First-principles data

Formula; Symmetry; Theory; Formation energy [eV per atom]
Al₆YCa; No. 123; DFT (r2SCAN); -0.3
Mo₂Sc; No. 194; DFT (r2SCAN); 0.0
AlVO₄ (aluminum orthovanadate); No. 63; r²SCAN+U; -2.8
NiFe₂H; No. 71; DFT (r2SCAN); 0.0
Li3MgGeP3; Cm; DFT (r2SCAN); -0.6
Ga₂CuAsS₂; No. 119; r²SCAN+rVV10; -0.6
Cd₂SiO₄ (cadmium orthosilicate); No. 70; DFT (r2SCAN); -2.1
BiSnRb; No. 20; DFT (r2SCAN); -0.3